DFT results

SevenNet-0 (machine-learned potential) predicts that O substituting for N (O_N) (next to 4 Hf and 2 Zr) in Hf3ZrN4 (hafnium zirconium nitride) (Pm-3m) (substitution level 1/16) has a substitutional energy of -0.99 eV.

PBE+D3(BJ) gives Te substituting for Se (site 2 of 7) in TiPt3SSe7 (Pm) (1 in 14) (remark: doubtful: it relaxed to a cell whose proportions differ from the given one's by over 8%) a substitutional energy of 0.18 eV.

PET-OMat-S (machine-learned potential) gives a substitutional Pb impurity (Pb_In) in bct In (substitution level 1/27) (remark: doubtful: it relaxed to a cell whose proportions differ from the given one's by over 8%) a substitutional energy of 0.06 eV.

DFT (PBE) gives P substituting for Te (P_Te) (next to 3 Ag and 1 As) in AgCuAs2Te2 (Pmn2_1) (substitution level 1/8) a substitutional energy of 0.38 eV.